DFT results

We ran SevenNet-0 (machine-learned potential) on Pt2NiCuAl6 [Cm, #8] and found that its formation energy per atom is -0.72 eV per atom.
When ordered Mg0.5Hg0.5S [Pmc21, #26] is calculated with HSE06, the cell volume per atom is 24.3 Å³/atom.
When Sc6Te5BrS6 [Imm2, #44] (middle one of the dopant pairs) is calculated with PBEsol, the mean density of states in a window of roughly ±0.4 eV centred on E_F is 0.370 states/eV per atom.
When the (010) surface of GaAlN2 [Pna21] (12.6 Å film) is calculated with PBEsol, the conduction band minimum below the vacuum level is 3.41 eV.